* CoPaI₆ (space group P-31m): hybrid DFT (HSE06) theoretical least direct gap 1.60 eV, theoretical band gap with spin-orbit coupling 1.44 eV
* Ba₅AcS₆ (space group C2/m): r²SCAN+rVV10 field gradient Vzz (Ac) -0.87 ×10²¹ V/m², field gradient's asymmetry (Ac) 0.79
* C11H11Fe2NO7S2 (space group P-1): r²SCAN+rVV10 electrons per atom (filled shells, C 2p) 2.5, band centre from the valence band top (filled shells, C 2p) -5.79 eV, electrons per atom (filled shells, O 2p) 4.4, band centre from the valence band top (filled shells, O 2p) -6.07 eV, electrons per atom (filled shells, S 3p) 4.2, band centre from the valence band top (filled shells, S 3p) -2.90 eV
* Ca₄AsP₂ (space group I-42d): DFT (r2SCAN) plasma frequency 1.93 eV, rms Fermi velocity 2.03 ×10⁵ m/s, resistivity times mean free path 30.8 ×10⁻¹⁶ Ω m², lowest plasma frequency 1.92 eV, highest plasma frequency 1.94 eV, resistivity times mean free path along best axis 30.3 ×10⁻¹⁶ Ω m²
* CdVO₃F (space group P2₁/m): DFT (r2SCAN) field gradient Vzz (F) -7.08 ×10²¹ V/m², field gradient's asymmetry (F) 0.65
* Ca₃Ag₂Zn₂Sb₄ (space group P-3m1): r²SCAN+rVV10 colour CIELAB (L*) 77, colour CIELAB (a*) -5, colour CIELAB (b*) -3, colour CIELAB (C*) 6
* C₂₆H₈F₂N₄S₄ (space group P-1): r²SCAN+rVV10 mean Bader charge (C) 0.16 e, mean Bader charge (H) 0.13 e, mean Bader charge (N) -1.24 e, mean Bader charge (S) 0.31 e, mean Bader charge (F) -0.68 e
* SrCaNF (space group R3m): DFT (r2SCAN) electron mass (in the ab plane) 0.38 m_e, electron mass (along c) 0.50 m_e
* WRe₃Be₈ (space group P3m1): DFT (r2SCAN) wavelength (dip in reflectance) 440 nm, reflectance (dip in reflectance) 51 %
* Na₂ZnSi₃O₈ (space group P2₁): DFT (r2SCAN) elastic constant (C46) -10.8 GPa
* Sc₃Pd₂In₄ (space group P-6): DFT (r2SCAN) nearest neighbours (Pd–In) 2.72 Å, nearest neighbours (Sc–Pd) 2.83 Å, nearest neighbours (In–In) 2.87 Å
* C₁₆H₁₄S₂ (space group P-1): r²SCAN+rVV10 distance to the next valence band 0.13 eV
* Y₆C₂O₃N (space group C2/m): DFT (r2SCAN) field gradient Vzz (C) 0.36 ×10²¹ V/m², field gradient's asymmetry (C) 0.01, field gradient Vzz (N) 0.98 ×10²¹ V/m², field gradient's asymmetry (N) 0.02, quadrupole coupling size (N) 0.486 MHz, highest NQR line (N) 0.367 MHz
* Ca₂NiIrSb₂ (space group Ibam): DFT (r2SCAN) electrons per atom (filled shells, Sb 5p) 4.2, band centre from the Fermi level (filled shells, Sb 5p) -3.49 eV
* MnFeBr4 (space group C2/m): r²SCAN+U+rVV10 shifted to the HSE06 gap refractive index at 589 nm (perpendicular to the ab plane) 1.98, refractive index at 589 nm (along a) 2.03, refractive index at 589 nm (along b) 2.05
* La₂Cu₃ (space group Cmce): DFT (r2SCAN) states at the Fermi level per eV per atom of its element (La 5d) 1.12, states at the Fermi level per eV per atom of its element (La 4f) 0.12, states at the Fermi level per eV per atom of its element (Cu 3d) 0.095